{"formula": "tetragonal CaPtLi2", "sg": "No. 123", "case": "with the lattice vectors of CaPtAu2", "xc": "r²SCAN", "mean distance to the nearest neighbour [Å]": 2.952, "mean distance from the Li site to its 12 nearest neighbours [Å]": 2.956}
{"formula": "monoclinic HgTl2PbBr4", "sg": "No. 12", "case": "-2.25% (010) biaxial strain, out-of-plane dimension fixed", "xc": "r²SCAN", "mean distance to the nearest neighbour [Å]": 3.102, "shortest distance from Tl to its first shell of neighbours [Å]": 3.194, "longest distance from Tl to its first shell of neighbours [Å]": 3.441}
{"formula": "hexagonal Zr2CTe", "sg": "No. 194", "case": "with the lattice vectors of Zr2BTe", "xc": "r²SCAN", "mean distance to the nearest neighbour [Å]": 2.570, "mean distance from the C site to its 6 nearest neighbours [Å]": 2.416}
{"formula": "monoclinic Ba2OBrI", "sg": "No. 12", "xc": "r²SCAN", "remark": "doubtful: two programs disagree under PBEsol", "mean distance to the nearest neighbour [Å]": 2.805}
{"formula": "RbCuSeTe2", "sg": "C2/c", "case": "on the lattice of RbAuSeTe2", "xc": "r²SCAN", "mean distance to the nearest neighbour [Å]": 2.775, "mean distance from the Cu site to its 2 nearest neighbours [Å]": 2.514}
{"formula": "tetragonal HfAl2Mn3", "sg": "No. 123", "case": "+5.4% shear, axes [100] and [001]", "xc": "r²SCAN", "mean distance to the nearest neighbour [Å]": 2.629, "shortest distance from Hf to its first shell of neighbours [Å]": 2.808, "longest distance from Hf to its first shell of neighbours [Å]": 3.287}
{"formula": "rhombohedral Sn3SSe5", "sg": "No. 146", "case": "+2.4% shear, axes [1-100] and [11-20]", "xc": "r2SCAN+D3(BJ)", "mean distance to the nearest neighbour [Å]": 2.646, "shortest distance from Se to its first shell of neighbours [Å]": 2.678, "longest distance from Se to its first shell of neighbours [Å]": 2.733}
{"formula": "rhombohedral ordered Mg0.8Hg0.2S0.2Te0.8", "sg": "No. 160", "case": "with the lattice vectors of Cd4HgSTe4", "xc": "r²SCAN", "mean distance to the nearest neighbour [Å]": 2.736, "mean distance from the Mg site to its 4 nearest neighbours [Å]": 2.772}
{"formula": "hexagonal HoCo3B2", "sg": "No. 191", "case": "+3% strain along [11-20], no Poisson relaxation", "xc": "GGA-PBEsol", "mean distance to the nearest neighbour [Å]": 2.196, "shortest distance from B to its first shell of neighbours [Å]": 2.058, "longest distance from B to its first shell of neighbours [Å]": 2.079}
{"formula": "cubic TiCo2Sn", "sg": "No. 225", "case": "with the lattice vectors of HfCo2Sn", "xc": "r²SCAN", "mean distance to the nearest neighbour [Å]": 2.694, "mean distance from the Ti site to its 8 nearest neighbours [Å]": 2.694}
{"formula": "A15 V3Ge", "sg": "No. 223", "case": "-1.5% strain along [001], no Poisson relaxation", "xc": "GGA-PBEsol", "mean distance to the nearest neighbour [Å]": 2.384, "shortest distance from V to its first shell of neighbours [Å]": 2.305, "longest distance from V to its first shell of neighbours [Å]": 2.884}
{"formula": "full-Heusler MnCo2Sn", "case": "+3.38% shear, axes [110] and [001]", "xc": "r²SCAN", "mean distance to the nearest neighbour [Å]": 2.532, "shortest distance from Co to its first shell of neighbours [Å]": 2.527, "longest distance from Co to its first shell of neighbours [Å]": 2.627}
{"formula": "orthorhombic BaAgO2", "sg": "No. 65", "xc": "r²SCAN", "mean distance to the nearest neighbour [Å]": 2.240, "lattice constant a [Å]": 7.867, "lattice constant b [Å]": 10.39, "lattice constant c [Å]": 3.460, "mean distance from the Ba site to its 6 nearest neighbours [Å]": 2.681}
{"formula": "hexagonal SrGa2", "sg": "No. 191", "case": "with the lattice vectors of LaGa2", "xc": "r²SCAN", "mean distance to the nearest neighbour [Å]": 2.768, "mean distance from the Sr site to its 12 nearest neighbours [Å]": 3.346}
{"formula": "rhombohedral ordered Ga0.4Al0.6P0.2Sb0.8", "sg": "No. 160", "case": "+4.5% shear, axes [0001] and [11-20]", "xc": "r²SCAN", "mean distance to the nearest neighbour [Å]": 2.560, "shortest distance from P to its first shell of neighbours [Å]": 2.381, "longest distance from P to its first shell of neighbours [Å]": 2.561}
{"formula": "rhombohedral HgGa4P4Se", "sg": "No. 160", "case": "with the lattice vectors of HgGa4As4Se", "xc": "r²SCAN", "mean distance to the nearest neighbour [Å]": 2.449, "mean distance from the P site to its 4 nearest neighbours [Å]": 2.459}
{"formula": "hexagonal BaPdSb", "sg": "No. 187", "case": "with the lattice vectors of BaPdAs", "xc": "r²SCAN", "mean distance to the nearest neighbour [Å]": 2.835, "mean distance from the Sb site to its 3 nearest neighbours [Å]": 2.519}
{"formula": "orthorhombic ordered Sn0.125Si0.875", "sg": "No. 25", "case": "with the lattice vectors of GeSi7", "xc": "GGA-PBEsol", "mean distance to the nearest neighbour [Å]": 2.332, "mean distance from the Sn site to its 4 nearest neighbours [Å]": 2.506}
{"formula": "monoclinic Ti2TaCu3", "sg": "No. 10", "case": "with the lattice vectors of Ti2TaAl3", "xc": "GGA-PBEsol", "mean distance to the nearest neighbour [Å]": 2.772, "mean distance from the Cu site to its 12 nearest neighbours [Å]": 2.826}
{"formula": "triclinic RbCdSbBr3Cl3", "sg": "No. 1", "case": "+1.6% strain along [100], no Poisson relaxation", "xc": "r²SCAN", "mean distance to the nearest neighbour [Å]": 2.774, "shortest distance from Sb to its first shell of neighbours [Å]": 2.674, "longest distance from Sb to its first shell of neighbours [Å]": 2.835}
{"formula": "orthorhombic Ti6Mn3Al2Tl", "sg": "No. 65", "case": "with the lattice vectors of Ti6Mn3TlIn2", "xc": "r²SCAN", "mean distance to the nearest neighbour [Å]": 2.662, "mean distance from the Al site to its 12 nearest neighbours [Å]": 2.972}
{"formula": "orthorhombic TiRhPtAu", "sg": "No. 47", "case": "with the lattice vectors of ZrRhPtAu", "xc": "r²SCAN", "mean distance to the nearest neighbour [Å]": 2.794, "mean distance from the Ti site to its 12 nearest neighbours [Å]": 2.854}
{"formula": "Ge2Si3C3", "sg": "P3m1", "case": "+1.5% shear strain between [11-20] and [1-100]", "xc": "r²SCAN", "mean distance to the nearest neighbour [Å]": 1.985, "shortest distance from Si to its first shell of neighbours [Å]": 1.893, "longest distance from Si to its first shell of neighbours [Å]": 2.334}
{"formula": "tetragonal Hg2GeTe4", "sg": "No. 82", "case": "+1.12% shear, axes [001] and [100]", "xc": "HSE06", "mean distance to the nearest neighbour [Å]": 2.676, "shortest distance from Te to its first shell of neighbours [Å]": 2.604, "longest distance from Te to its first shell of neighbours [Å]": 2.865}
{"formula": "hexagonal BiCuO2", "sg": "No. 194", "case": "with the lattice vectors of YCuO2", "xc": "r²SCAN", "mean distance to the nearest neighbour [Å]": 1.892, "mean distance from the Bi site to its 6 nearest neighbours [Å]": 2.307}
{"formula": "orthorhombic Rb2VCl3F", "sg": "No. 71", "case": "+2.4% strain along [001], no Poisson relaxation", "xc": "HSE06", "remark": "not the ground state", "mean distance to the nearest neighbour [Å]": 2.629, "shortest distance from F to its first shell of neighbours [Å]": 2.114, "longest distance from F to its first shell of neighbours [Å]": 2.114}
{"formula": "orthorhombic YGe3", "sg": "No. 63", "case": "+2% strain along [010], no Poisson relaxation", "xc": "r²SCAN", "mean distance to the nearest neighbour [Å]": 2.620, "shortest distance from Y to its first shell of neighbours [Å]": 2.983, "longest distance from Y to its first shell of neighbours [Å]": 3.308}
{"formula": "trigonal MgCrTeO6", "sg": "No. 149", "xc": "GGA-PBEsol", "remark": "doubtful", "mean distance to the nearest neighbour [Å]": 1.935, "lattice constant c [Å]": 4.500, "mean distance from the Cr site to its 6 nearest neighbours [Å]": 1.904}
{"formula": "ZrPdSn", "sg": "F-43m", "case": "+2% biaxial strain in the (111) plane, other dimensions held", "xc": "r²SCAN", "mean distance to the nearest neighbour [Å]": 2.764, "shortest distance from Zr to its first shell of neighbours [Å]": 2.761, "longest distance from Zr to its first shell of neighbours [Å]": 2.801}
{"formula": "Ru2Ga3", "sg": "I4/mmm", "case": "+1.5% uniaxial strain along [100], other dimensions held", "xc": "r²SCAN", "mean distance to the nearest neighbour [Å]": 2.589, "shortest distance from Ru to its first shell of neighbours [Å]": 2.567, "longest distance from Ru to its first shell of neighbours [Å]": 3.157}
{"formula": "orthorhombic RbNa2P", "sg": "No. 59", "case": "with the lattice vectors of CsNa2P", "xc": "HSE06", "mean distance to the nearest neighbour [Å]": 3.147, "mean distance from the Rb site to its 16 nearest neighbours [Å]": 4.047}
{"formula": "ferroelectric LiTaO3", "sg": "No. 161", "case": "+4.5% (0001) biaxial strain, out-of-plane dimension fixed", "xc": "r²SCAN", "mean distance to the nearest neighbour [Å]": 1.988, "shortest distance from O to its first shell of neighbours [Å]": 1.924, "longest distance from O to its first shell of neighbours [Å]": 2.285}